DFT results

Calculations on LiCsTe [Pnma, no. 62] with r2SCAN yield a ΔHf of -1.2 eV/atom.

Calculations on ordered Pb2SnSe0.5Te2.5 [P3m1, no. 156] with r2SCAN yield a ΔHf of -0.4 eV/atom.